DFT results

## Al₄Cu₂Fe (I4/mmm, #139), Co substitutional on Cu, 10% Co substitution
DFT-HSE06 results
electronic DOS in a window of about ±0.4 eV centered on the Fermi energy: 0.348 states/eV per atom

## AgO₂Pd (C2/m, #12), neutral vacant Pd site (4-fold site), calculated in a cell of 24 atoms
TPSSh results
remark: doubtful: the moment doesn't fit the electron count, so bands are partly filled on this k-mesh
computed maximum bandgap in the neighbourhood of the Fermi energy: 0.614 eV
computed HOMO-LUMO energy gap ΔE_HL: 0.000 eV
total spin moment m_s of the cell: 0.984 μ_B
maximum atom-resolved spin moment: 0.128 μ_B

## Al₂SSi (110) surface (I4̄2d, #122), 11.7 Å thin film
DFT-r2SCAN results
valence band maximum below the vacuum level: 5.31 eV

## IrV₅ (Cmmm, #65)
DFT-r2SCAN results
cell volume per atom: 13.2 Å^3/atom

## hexagonal lithium cadmium borate, Sb substitutional on Cd, 1-in-6 replacement
optB88-vdW results
remark: doubtful: it includes the strain energy of another functional's geometry
energy of substitution: 2.63 eV

## B₈Co₇Ni (Pm, #6), neutral vacant Co site (site 6 of 7), calculated in a cell of 32 atoms
DFT (LDA) results
electronic DOS in a window of about ±0.4 eV centered on the Fermi energy: 0.376 states/eV per atom

## In₆N₂P₃Sb (Pm, #6), neutral vacant N site (site 1 of 2), 24-atom supercell, referenced to the pure elements
optB88-vdW results
remark: doubtful: it includes the strain energy of another functional's geometry
defect formation energy: -0.11 eV

## CdHg2Zn2Te5 (I-4m2)
DFT-HSE06 results
computed bandgap: 0.91 eV